DFT results

Mg1 Sc2 Zr3 in Cmcm, #63 / r2SCAN / logarithmic volume derivative of the magnetic moment: 0.33 / hydrostatic bulk modulus: 67.3 GPa
V3W3Al2 in Pmm2 / r2SCAN / logarithmic volume derivative of the magnetic moment: 4.91 / hydrostatic bulk modulus: 218 GPa